Calculated properties

With r²SCAN, we obtain for a Zn atom (neighbours O at 1.97, 2.01, 2.16 and 2.18 Å; nearest metal Ga at 2.68 Å; 1.9 Å from the defect) at an O vacancy holding one H (charge 0; as H on metal; the missing O was bonded to 1 In, 1 Ga and 1 Zn; nearest metals Ga at 1.9 Å, Zn at 1.9 Å, In at 2.5 Å, Ga at 2.6 Å and In at 2.9 Å) in amorphous InGaZnO4 (remark: not checked against measurements; a learned potential made the glass; it may ionize in a larger cell; the isotropic part lacks core polarization; this form is never the stable one in HSE06) an A_iso(⁶⁷Zn) of 123 MHz, a ⁶⁷Zn hyperfine principal value (smallest in magnitude) of 114 MHz, a zinc-67 principal hyperfine parameter A of intermediate magnitude of 116 MHz and a largest-magnitude ⁶⁷Zn A-tensor principal component of 139 MHz.

Calculations on a Zn atom (neighbours O at 1.92, 1.97, 2.03, 2.10 and 2.37 Å; nearest metal Zn at 3.00 Å; 4.25 Å from the defect) at an O vacancy with two H 3.8 and 4.0 Å away (charge +1; as unbonded H and H on metal; the missing O was bonded to 3 Ga; the metals nearest to the vacant site are Ga at 1.7 Å, Ga at 2.1 Å, Ga at 2.5 Å, Ga at 3.0 Å and Ga at 3.4 Å) in Ga-Zn-O in the amorphous phase (Ga:Zn at. ratio 5:1) with r²SCAN (remark: a learned potential made the glass; the isotropic part lacks core polarization; this form is never the stable one in HSE06) yield an A_iso(⁶⁷Zn) of 5.9 MHz, a ⁶⁷Zn hyperfine principal value (smallest in magnitude) of 5.2 MHz, a zinc-67 principal hyperfine parameter A of intermediate magnitude of 5.5 MHz and a largest-magnitude ⁶⁷Zn A-tensor principal component of 6.9 MHz.